According to DFT-r2SCAN, RhCu4Zn [C2/m] has an elastic tensor component C11 of 252 GPa, an elastic tensor component C12 of 145 GPa, an elastic tensor component C13 of 112 GPa, an elastic tensor component C22 of 217 GPa, an elastic tensor component C23 of 144 GPa and an elastic tensor component C33 of 265 GPa.